Calculated properties

| Formula | Symmetry | Method | Magnetic moment [μB per atom] |
|---|---|---|---|
| monoclinic K7Zn4InSe8 | Pm | r2SCAN | 0.00 |
| trigonal PdHf2Te4 | P3m1 | r2SCAN+rVV10 | 0.00 |